Calculations on cubic LiCo2Si (Fm-3m, #225) with MACE-MPA-0 (machine-learned potential) yield a volume of 10.3 Å³ per atom. With PET-OMAD-S (machine-learned potential), we obtain for tetragonal Ta3Mo2Rh (P4/mmm, #123) (remark: without LO-TO splitting) a highest zone-center phonon frequency of 244 cm⁻¹. With r²SCAN, we obtain for Na2InGaH4 (Amm2) (+0.8% uniaxial strain along [001]) a lattice constant a of 4.569 Å, a lattice constant b of 4.978 Å, a lattice constant c of 11.43 Å, a density of 2.998 g/cm³, a mean distance to the nearest neighbour of 1.897 Å and a shortest distance from Na to its first shell of neighbours of 2.413 Å. Calculations on CaNiGeSi2 (I4mm) with vdW-DF3-opt2 yield a volume of 16.7 Å³ per atom.